When NiPu2O8 (space group C2/m) is calculated with r2SCAN, the NN Pu–O separation is 1.85 Å and the NN Ni–O separation is 1.94 Å. We ran r2SCAN on AlGaPd₂ (space group P2₁, #4) and found that its real part of the dielectric function at 633 nm is 2.1 and its optical dielectric constant (imaginary part, 633 nm) is 20.